Calculated properties

Task: estimate the HSE06 result for cubic Au₂ZnGa₃ (Pn-3m) (remark: doubtful).
Answer: density of states within about 0.4 eV of the Fermi level 0.307 states/eV per atom

Q: What does r2SCAN+rVV10 give for monoclinic TiTaO₄ (P2/c)?
A: The density of states within about 0.4 eV of the Fermi level is 0.282 states/eV per atom, the spin polarisation near the Fermi level is 93.62 % and the largest spin moment on one atom is 0.836 μB.

Task: estimate the EV93 result for Al10N8AsP (C222).
Answer: density of states within about 0.4 eV of the Fermi level 0.084 states/eV per atom

Task: estimate the HSE06 result for monoclinic Pd₈Si₂Bi (C2/m).
Answer: density of states within about 0.4 eV of the Fermi level 0.303 states/eV per atom

Q: What does optB88-vdW give for monoclinic C₂H₄Sb₄ (P2₁/c) ((010)-plane biaxial strain: +2%, cell clamped out of plane)?
A: The density of states within about 0.4 eV of the Fermi level is 0.153 states/eV per atom.

Task: estimate the HISS result for tetragonal HfAuMn (I4mm) (at the lattice parameters of HfPdMn).
Answer: density of states within about 0.4 eV of the Fermi level 0.326 states/eV per atom and largest spin moment on one atom 4.238 μB

Q: What does TASK give for rhombohedral La₃Zr₃Pd₈ (R3)?
A: The density of states within about 0.4 eV of the Fermi level is 0.574 states/eV per atom.

Task: estimate the vdW-DF2 result for hexagonal Zr₁₂Al₅TlN₆ (P-62m).
Answer: density of states within about 0.4 eV of the Fermi level 0.396 states/eV per atom